Crystal  Space group  Theory  Result
K₃Mg₂SnCl₉  P3̄m1  r²SCAN+rVV10  ΔE(VB1–VB2) 1.23 eV
BaAuSn₂  Cmcm  DFT (r2SCAN)  single-crystal elastic constant C44 35.1 GPa; single-crystal elastic constant C55 27.9 GPa; single-crystal elastic constant C66 26.9 GPa
Ni3PdSe6  R3  DFT (r2SCAN)  calculated bandgap 0.00 eV
BaAu₂SnBi  I4̄m2  r²SCAN+rVV10  Ba 5p orbital occupancy per atom 6.0; mean energy of the filled barium 5p states measured from the Fermi level -13.77 eV; Au 5d orbital occupancy per atom 9.7; mean energy of the filled gold 5d states measured from the Fermi level -4.57 eV; Sn 5s orbital occupancy per atom 1.7; mean energy of the filled tin 5s states measured from the Fermi level -6.95 eV
Rb₂PdPoO₆  P3̄m1  DFT (r2SCAN)  electron effective mass in the ab plane 1.7 m_e; me* along c 2.7 m_e
Tl5Sn3Br12  P-62m  r²SCAN+rVV10  density of states at the Fermi level 0.38 per eV per atom
Ti₃Nb₂Al₃  Immm  DFT (r2SCAN)  plasma frequency 2.63 eV; √⟨v_F²⟩ 2.64 ×10⁵ m/s; product of resistivity and mean free path 20.2 ×10⁻¹⁶ Ω m²; minimum unscreened plasma frequency 2.34 eV; highest plasma frequency ωp in any direction 2.92 eV; figure of merit ρλ along the optimal transport axis 17.0 ×10⁻¹⁶ Ω m²
Y₆GeSb₃Se₂  C2/m  r²SCAN+rVV10  reflectance at 450 nm 35 %; reflectance at 550 nm 36 %; reflectance at 633 nm 37 %; reflectance at 650 nm 38 %